Simulation summary

With r²SCAN, we obtain for an ordered alloy with carbon at a site fraction x = 1/32 on the silicon sublattice of Si (Fd-3m) (I-43m Si31C cell, zero net charge, [111] tensile loading, transverse and shear stresses relaxed) a distance between the Si-C neighbours that the load stretches most (at 0% tensile strain) of 1.996 Å, a distance between the Si-C neighbours that the load stretches most (at 1% tensile strain) of 2.012 Å, a distance between the Si-C neighbours that the load stretches most (at 2.5% tensile strain) of 2.034 Å, a distance between the Si-C neighbours that the load stretches most (at 5% tensile strain) of 2.074 Å, a distance between the Si-C neighbours that the load stretches most (at 7.5% tensile strain) of 2.132 Å and a distance between the Si-C neighbours that the load stretches most (at 10% tensile strain) of 2.201 Å.
With r²SCAN, we obtain for SiC (P63mc) (4H phase, isotropic tensile stress) a distance between the Si-C neighbours that the load stretches most (at 10% mean linear strain) of 2.093 Å, a distance between the Si-C neighbours that the load stretches most (at 12% mean linear strain) of 2.136 Å, a distance between the Si-C neighbours that the load stretches most (at 14% mean linear strain) of 2.181 Å, a distance between the Si-C neighbours that the load stretches most (at 16% mean linear strain) of 2.237 Å and a distance between the Si-C neighbours that the load stretches most (at 18% mean linear strain) of 2.285 Å.